Calculated properties

We ran HISS on a neutral N vacancy in Ti3NbN [Pm-3m] (35-atom cell) and found that its mean density of states in a window of roughly ±0.4 eV centred on EF is 0.480 states/eV per atom.